DFT results

formula & method & remark & result \\
\hline
amorphous Si95Al5 oxide & HSE06 & a learned potential made the glass & calculated electronic gap counting tail states 6.450 eV \\
a-Si$_{0.86}$La$_{0.14}$O$_{1.43}$N$_{0.33}$ & HSE06 & a learned potential made the glass & calculated electronic gap counting tail states 4.884 eV \\
a-SiO$_{2}$-Sc$_{2}$O$_{3}$ (molar ratio 88.9:11.1) & HSE06 & a learned potential made the glass & calculated electronic gap counting tail states 5.794 eV \\
amorphous Al49Si41Sc10 oxide & HSE06 & a learned potential made the glass & calculated electronic gap counting tail states 5.471 eV \\
a-SiO$_{2}$-Al$_{2}$O$_{3}$-Y$_{2}$O$_{3}$ (molar ratio 82.4:10.6:7.1) & HSE06 & a learned potential made the glass & calculated electronic gap counting tail states 6.007 eV \\
a-Si$_{0.95}$Sc$_{0.05}$O$_{1.14}$N$_{0.56}$ & HSE06 & a learned potential made the glass & calculated electronic gap counting tail states 4.371 eV \\
a-SiO$_{2}$-Y$_{2}$O$_{3}$ (molar ratio 95.8:4.2) & HSE06 & a learned potential made the glass & calculated electronic gap counting tail states 6.245 eV \\
a-Y$_{2}$O$_{3}$-SiO$_{2}$-SrO (molar ratio 24.2:46:29.8) & HSE06 & a learned potential made the glass & calculated electronic gap counting tail states 5.284 eV \\
amorphous Si91Sc9 oxynitride with 32% N & HSE06 & a learned potential made the glass & calculated electronic gap counting tail states 4.352 eV \\
a-SiO$_{2}$-Y$_{2}$O$_{3}$-Al$_{2}$O$_{3}$ (molar ratio 86.4:8:5.7) & HSE06 & a learned potential made the glass & calculated electronic gap counting tail states 6.049 eV \\
a-Si$_{0.91}$Al$_{0.09}$O$_{1.06}$N$_{0.6}$ & HSE06 & a learned potential made the glass & calculated electronic gap counting tail states 4.492 eV \\
amorphous Si61Al34Sc5 oxynitride with 28% N & r2SCAN & a learned potential made the glass & calculated electronic gap counting tail states 3.496 eV \\
Si$_{0.73}$Y$_{0.27}$O$_x$N$_y$ glass (N/(N+O) = 0.12) & HSE06 & a learned potential made the glass & calculated electronic gap counting tail states 5.039 eV \\
amorphous Si67Al25La8 oxynitride with 11% N & r2SCAN & a learned potential made the glass & calculated electronic gap counting tail states 3.581 eV \\
a-Al$_{2}$O$_{3}$-La$_{2}$O$_{3}$-SiO$_{2}$ (molar ratio 40.5:39.6:19.8) & HSE06 & a learned potential made the glass & calculated electronic gap counting tail states 5.424 eV \\
a-La$_{2}$O$_{3}$-Al$_{2}$O$_{3}$-SiO$_{2}$ (molar ratio 42.5:24.2:33.3) & HSE06 & a learned potential made the glass & calculated electronic gap counting tail states 5.354 eV \\
amorphous Si72Ta14Y14 oxynitride with 22% N & HSE06 & a learned potential made the glass & calculated electronic gap counting tail states 3.832 eV \\
a-Si$_{0.78}$La$_{0.22}$O$_{1.57}$N$_{0.21}$ & HSE06 & a learned potential made the glass & calculated electronic gap counting tail states 4.908 eV \\
amorphous Si81La13Al6 oxynitride with 9% N & HSE06 & a learned potential made the glass & calculated electronic gap counting tail states 5.036 eV \\
a-SiO$_{2}$-Y$_{2}$O$_{3}$ (molar ratio 71.8:28.2) & HSE06 & a learned potential made the glass & calculated electronic gap counting tail states 5.689 eV \\
a-MgO-SiO$_{2}$-Al$_{2}$O$_{3}$ (molar ratio 58.8:34.2:7) & HSE06 & a learned potential made the glass & calculated electronic gap counting tail states 5.051 eV \\
a-SiO$_{2}$-Al$_{2}$O$_{3}$-Y$_{2}$O$_{3}$ (molar ratio 78.8:16.4:4.8) & HSE06 & a learned potential made the glass & calculated electronic gap counting tail states 5.870 eV \\
a-SiO$_{2}$-Al$_{2}$O$_{3}$ (molar ratio 83.7:16.3) & HSE06 & a learned potential made the glass & calculated electronic gap counting tail states 6.023 eV \\
a-Si$_{0.73}$Ta$_{0.14}$Al$_{0.13}$O$_{1.29}$N$_{0.48}$ & HSE06 & a learned potential made the glass & calculated electronic gap counting tail states 3.688 eV \\
amorphous Si85La15 oxide & r2SCAN & a learned potential made the glass & calculated electronic gap counting tail states 4.640 eV \\
a-Si$_{0.69}$Al$_{0.31}$O$_{1.21}$N$_{0.42}$ & HSE06 & a learned potential made the glass & calculated electronic gap counting tail states 4.771 eV \\
a-SiO$_{2}$-Al$_{2}$O$_{3}$ (molar ratio 75:25) & HSE06 & a learned potential made the glass & calculated electronic gap counting tail states 5.740 eV \\
a-Al$_{2}$O$_{3}$-SiO$_{2}$ (molar ratio 53.8:46.2) & HSE06 & a learned potential made the glass & calculated electronic gap counting tail states 5.573 eV \\
amorphous Si2N2O & r2SCAN & a learned potential made the glass & calculated energy gap including localized tail states 3.73 eV \\
amorphous Si95Ti5 oxynitride with 30% N & HSE06 & a learned potential made the glass & calculated electronic gap counting tail states 3.361 eV \\
a-Si$_{0.69}$Al$_{0.18}$Sc$_{0.13}$O$_{1.04}$N$_{0.54}$ & HSE06 & a learned potential made the glass & calculated electronic gap counting tail states 4.392 eV \\
a-SiO$_{2}$-Al$_{2}$O$_{3}$-Sc$_{2}$O$_{3}$ (molar ratio 73.4:14.6:12) & HSE06 & a learned potential made the glass & calculated electronic gap counting tail states 5.491 eV \\